TaW (Cmmm), (010) face, t_film = 9.2 Å | MACE-MPA-0 (machine-learned potential) | E_surf 2.77 J m-2
HfMoN₂ (P6̄m2), Nb incorporated on the Hf sublattice (Nb_Hf), 1 in every 9 substituted | PET-MAD-S 1.6 (machine-learned potential) | energy of substitution 0.45 eV